Simulation summary

PBEsol on r²SCAN+rVV10 geometries predicts that perovskite YAlO3 (stress-free, space group Pnma, pseudocubic axes a ≤ b ≤ c) (remark: not checked against measurements) has a mean Born effective charge Z*$_{aa}$ of O of -2.23 e, a mean Born charge of oxygen in the b direction of -2.30 e and a mean Z*$_{cc}$(O) of -2.30 e.
PBEsol on r²SCAN+rVV10 geometries predicts that the perovskite phase of BaSnO$_3$ ((001) film at -2% biaxial strain, space group I4/mcm, pseudocubic axes a ≤ b) (remark: not checked against measurements) has a mean Born effective charge Z*$_{aa}$ of O of -2.39 e, a mean Born charge of oxygen in the b direction of -2.39 e and a mean Z*$_{cc}$(O) of -2.42 e.
PBEsol on r²SCAN+rVV10 geometries gives RP Ca$_2$HfO$_4$ ((001) film at -2% biaxial strain, space group Pbca, the ideal Ruddlesden-Popper cell's axes a ≤ b) (remark: not checked against measurements) a mean Born effective charge Z*$_{aa}$ of O of -2.55 e, a mean Born charge of oxygen in the b direction of -2.55 e and a mean Z*$_{cc}$(O) of -2.47 e.
PBEsol on r²SCAN+rVV10 geometries gives perovskite SrTiO3 ((001) film at +2% biaxial strain, space group Ima2, pseudocubic axes a ≤ b) (remark: not checked against measurements) a mean Born effective charge Z*$_{aa}$ of O of -2.92 e, a mean Born charge of oxygen in the b direction of -2.92 e and a mean Z*$_{cc}$(O) of -3.20 e.